DFT results

According to DD-PBE0 on HSE06 geometries, the boron–boron complex (B(C)–B(Si)) in 3C-SiC (3C polytype, charge -1, spin 1/2, about C3v symmetry, nucleus: Si with 4 C at 1.88 to 1.89 Å, 4.79 Å from the atom with the most spin, mean of 3 alike) has a net spin on the atom (in its Voronoi cell) of 0.003 electrons. At the r2SCAN on HSE06 geometries level, the scandium–hydrogen complex (Sc(Hf)–H(i)) in HfO2 (space group Pca21, orthorhombic) (charge -1, spin 1/2, about C1 symmetry, nucleus: Hf with 7 O at 2.05 to 2.30 Å and 1 H at 2.32 Å, 2.32 Å from the atom with the most spin) (remark: this charge is never the stable one; the electron may be partly the host's own) shows a net spin on the atom (in its Voronoi cell) of 0.093 electrons. According to r2SCAN on HSE06 geometries, the carbon–vacancy complex (C(Al)–Vac(Al)) in sapphire (Al2O3) (charge 0, spin 1, about C1 symmetry, nucleus: C with 3 O at 1.28 to 1.29 Å, part of the defect, 6.87 Å from the atom with the most spin) (remark: the ground state is unsure) has a net spin on the atom (in its Voronoi cell) of -0.001 electrons. According to PBEsol on HSE06 geometries, the gold–indium complex (Au(Si)–In(Si)) in diamond cubic Si (space group Fd-3m, cubic) (charge +1, spin 1/2, about Cs symmetry, nucleus: Si with 3 Si at 2.33 to 2.37 Å and 1 Au at 2.43 Å, 4.15 Å from the atom with the most spin, mean of 2 alike) has a net spin on the atom (in its Voronoi cell) of 0.054 electrons. According to r2SCAN on HSE06 geometries, the magnesium–yttrium complex (Mg(Al)–Y(Al)) in wurtzite AlN (charge 0, spin 1/2, about Cs symmetry, nucleus: Al with 4 N at 1.87 to 1.90 Å, 4.52 Å from the atom with the most spin, mean of 2 alike) has a net spin on the atom (in its Voronoi cell) of 0.004 electrons. According to DD-PBE0 on HSE06 geometries, substitutional copper (Cu(Ge)) in diamond-cubic Ge (space group Fd-3m, cubic) (at the measured lattice, charge -1, spin 1, about C3v symmetry, nucleus: Ge with 4 Ge at 2.45 to 2.46 Å, 6.15 Å from the atom with the most spin, mean of 6 alike) (remark: the ground state is unsure; probably depends on the cell's size; sensitive to the k-mesh) has a net spin on the atom (in its Voronoi cell) of 0.031 electrons. According to PBEsol on HSE06 geometries, an yttrium dopant on a zirconium site (Y(Zr)) in HfZrO4 (space group Pc, monoclinic) (polar orthorhombic phase, Hf and Zr in alternate (001) planes, charge 0, spin 1/2, about C1 symmetry, nucleus: Hf with 7 O at 2.09 to 2.24 Å, 2.11 Å from the atom with the most spin) (remark: a lower, rearranged state exists) has a net spin on the atom (in its Voronoi cell) of -0.008 electrons. According to r2SCAN on HSE06 geometries, N on O's site next to Y on La's site in hexagonal La2O3 (space group P-3m1) (charge 0, spin 1/2, on the O site with 6 La at a mean 2.73 Å, about Cs symmetry, nucleus: Y with 6 O at 2.24 to 2.73 Å and 1 N at 2.69 Å, part of the defect, 2.69 Å from the atom with the most spin) has a net spin on the atom (in its Voronoi cell) of -0.003 electrons. According to r2SCAN on HSE06 geometries, substitutional iridium (Ir(C)) in C (space group Fd-3m, cubic) (charge 0, spin 1/2, about C3v symmetry, nucleus: C with 3 C at 1.49 to 1.52 Å and 1 Ir at 1.84 Å, 1.84 Å from the atom with the most spin, mean of 3 alike) has a net spin on the atom (in its Voronoi cell) of 0.036 electrons. At the PBEsol on HSE06 geometries level, the germanium–vacancy complex (Ge(Zr)–Vac(O)) in baddeleyite (ZrO2) (charge -1, spin 1/2, on the O site with 3 Zr at a mean 2.09 Å, about C1 symmetry, nucleus: Zr with 6 O at 2.04 to 2.28 Å, 2.89 Å from the atom with the most spin) shows a net spin on the atom (in its Voronoi cell) of 0.165 electrons.